Computed values

Crystal, Space group, Case, Method, Remark, Result
GaInO4Zn, "P2/m, monoclinic", "Li dopant on a Zn site neighboring interstitial H, Ga and Zn ordered in rows, charge +1, spin 1/2, about C1 symmetry, nucleus: Ga with 5 O at 1.85 to 2.10 Å, 1.98 Å from the atom with the most spin", PBEsol on HSE06 geometries, the isotropic part lacks core polarization, "⁶⁹Ga isotropic hyperfine coupling -42.5 MHz; b(⁶⁹Ga) (axial hf term, A∥ = a + 2b) -0.62 MHz"
clean Cu(111) compared with amorphous Ta2O5 with an OH density of 4.7 nm⁻², -, "initial uptake of HfCl4 after the inhibitor pyridine (100 Pa; a full layer wherever it stays), precursor at 10 Pa", transition-state theory on rev-vdW-DF2//r2SCAN+rVV10 (no better than guessing on published processes), "this method missed its lab check on sticking probabilities; first steps on ideal surfaces, not a film's selectivity; one patch of a glass that a learned potential made; the limits are for a further step that takes 1 s or no time; the slab has a lower form; this approach missed its lab check on selectivity; uptake on Cu(111) is rough; uptake on Ta2O5 may be too high", "log10 uptake-rate ratio, Cu(111) over Ta2O5, at 150 °C (lower bound) -8.8; log10 uptake-rate ratio, Cu(111) over Ta2O5, at 250 °C (lower bound) -10.2; log10 uptake-rate ratio, Cu(111) over Ta2O5, at 350 °C (lower bound) -11.1; log10(uptake rate on Cu(111) / uptake rate on Ta2O5) at 150 °C, upper limit 0.0; log10(uptake rate on Cu(111) / uptake rate on Ta2O5) at 250 °C, upper limit 0.0; log10(uptake rate on Cu(111) / uptake rate on Ta2O5) at 350 °C, upper limit -0.1"
bare TiN(100), -, "ordered monolayer of the thiol C12H26S (R-SH → RS* + ½ H2, R = dodecyl), 3.74 molecules per nm², 1 per cell", optB88-vdW on rev-vdW-DF2 geometries, not checked against measurements; noisy by about 0.05 eV, bare-surface work function Φ0 3.20 eV
Si–Si bond cleavage in the silicon cluster model Si(SiH3)F2-SiH3 by HF2⁻ in the presence of NH4⁺ in aqueous solution, -, "3 further explicit waters, etchant at 1 mol/L, its parts already together, associative path", ωB97M-V/SMD//B3LYP-D4, "this method missed its lab check; no saddle was found, so a constrained structure stands in for it", G(TS2) − G(separated reactants) for the Si–Si bond-breaking step at 25 °C 62.9 kJ/mol; Gibbs free energy change from the separate reactants to transition state 3 (forming the Si–F bond and transferring H) at 25 °C 61.7 kJ/mol
CH3OH on Mo(110) at an initial Cp coverage of 2.3 nm⁻², -, 1.75 nm² cell, rev-vdW-DF2, this method missed its lab check on clean surfaces; the clean surface's cell may differ in width, shift in adsorption energy vs. the clean surface (positive if weaker) 0.10 eV
pristine AlN(10-10) after adsorption of 3.2 HCl/nm², -, 0.93 nm² cell, r2SCAN+rVV10, from a provisional projection, "⟨ICOHP⟩ of Cl–Al bonds, added Cl bound to 1 Al -7.17 eV; mean BO(Cl–Al) by ICOBI, added Cl bonded to 1 Al 0.82"
"In(OH)2(H2O)–PH2 + H2O (aqueous In–P cleavage assisted by NH3, InP cluster model)", -, "3 further explicit waters, etchant at 1 mol/L, hydrolysis", r2SCAN-D4/SMD//B3LYP-D4, this method missed its lab check; includes the metal's uptake of water; the metal may hold too few waters, "relative Gibbs energy of the pre-reactive complex (25 °C, separated reactants as zero) -22.7 kJ/mol; Gibbs free energy change from the isolated reactants to the first transition state, which involves hydrogen transfer, at 25 °C 57.1 kJ/mol; G_rel of the intermediate (bond retained, no new ligand but H₂O on the metal, T = 25 °C, isolated reactants as zero) 18.3 kJ/mol; Gibbs free energy change from the separated reactants to the product complex at 25 °C 15.8 kJ/mol"
metathesis reaction TiCl4 + Al(CH3)3 → Ti(CH3)Cl3 + Al(CH3)2Cl in the gas phase, -, -, transition-state theory with Eckart tunneling on ωB97M-V//ωB97X-D3(BJ), "not checked against measurements; overstated, as the saddle lies below the reactants", "log10 per-collision reaction probability (HPL, 100 °C) -2.7; log10 per-collision reaction probability (HPL, 200 °C) -3.2; log10 per-collision reaction probability (HPL, 300 °C) -3.5; log10 per-collision reaction probability (HPL, 400 °C) -3.7"
the gas-phase dissociative ionization e⁻ + SnMe2(NMe2) → SnMe(NMe2)⁺ + CH3 + 2 e⁻, -, -, ωB97M-V//ωB97X-D3(BJ), not checked against measurements, thermodynamic threshold energy at 0 K 8.73 eV
gaseous WCl5(NHMe), -, name: pentachloro(methylamido)tungsten, B2GP-PLYP-D3(BJ)//ωB97X-D3(BJ), not checked against measurements; the ion is at best metastable, IP_ad 8.97 eV
O6Pb2TiZr, "R3m, rhombohedral", "interstitial Cr, in the growth that favours it most, with chemical potentials relative to the elements of -2.4 eV for Cr", r2SCAN with HSE06 band edges, a lower state may be missing; not checked against measurements, defect formation energy at the valence band maximum (q = +5) -5.34 eV; defect formation energy at the valence band maximum (q = +4) -4.78 eV; defect formation energy at the valence band maximum (q = +3) -3.81 eV; defect formation energy at the valence band maximum (q = +2) -1.87 eV; formation energy ΔEf with the Fermi level at the center of the bandgap 2.01 eV
"fluorinated monoclinic HfO2(001), with 7.6 bridging F per nm², after adsorbing 7.6 HF per nm²", -, 1.05 nm² cell, r2SCAN+rVV10, "a rebuilt layer, which a real surface needn't reach; the starting surface has a lower form", slab VBM vs. vacuum -7.74 eV; CBM of the slab vs. vacuum -3.10 eV
"amorphous multicomponent oxide with In, Ga and Zn cations in a mole ratio of 2:1:1", -, "O atom (bonded to 2 In, 1 Ga and 1 Zn; 3.35 Å from the defect) at interstitial H (charge +1; as a hydroxyl; nearest metals In at 2.6 Å, In at 2.8 Å, Ga at 2.8 Å, In at 2.9 Å and Ga at 3.1 Å)", DFT-r2SCAN, "not checked against measurements; a learned potential made the glass; without the cell's charged background, about 0.2 eV higher per unit of positive charge; with the core hole its sign may differ", "O 1s binding energy shift without final-state effects, relative to the O average in the defect-free film -0.08 eV; initial-state contribution to the O 1s binding energy shift, referenced to the same atom with no defect present 0.04 eV"
amorphous oxide of In and Zn in the atomic ratio 1:1, -, "O atom (bonded to 2 In and 2 Zn; 2.67 Å from the defect) at an O vacancy holding two H (charge 0; as two H on metals; the missing O was bonded to 2 In and 1 Zn; nearest metals Zn at 1.9 Å, In at 2.0 Å, In at 2.1 Å, In at 3.1 Å and In at 3.4 Å)", LAK on r2SCAN geometries, such values missed their lab check; a learned potential made the glass; includes a lasting rearrangement of the glass, ¹⁷O quadrupolar coupling constant C_Q 1.10 MHz
Si-I, -, "substitutional S neighboring interstitial Ni, net spin 0 μB at charge 0 and 1 μB at charge -1, in a metastable form at charge 0", DFT-r2SCAN, it has rearranged away from the named sites; such values missed their lab check, full width at half maximum of the emission band at 0 K for electron capture at charge 0 0.10 eV; 0 K emission peak width (FWHM) for capture of a VBM hole by the -1 charge state 0.09 eV
hafnon (HfO4Si), -, "interstitial H neighboring interstitial H, charge -1, spin 1/2, about C2 symmetry, nucleus: O with 1 Si at 1.70 Å and 2 Hf at 2.10 to 2.22 Å, 2.57 Å from the atom with the most spin, mean of 2 alike", DFT-HSE06, this charge is never the stable one, isotropic hyperfine interaction with the oxygen-17 nucleus -14.7 MHz; anisotropic ¹⁷O hyperfine coupling constant b (A∥ = a + 2b) -3.03 MHz; ¹⁷O quadrupole coupling constant -3.09 MHz; electric field gradient asymmetry parameter 0.83; N↑ − N↓ in the atom's Voronoi cell 0.020 electrons; s-orbital spin population in the atom's PAW sphere 0.002 electrons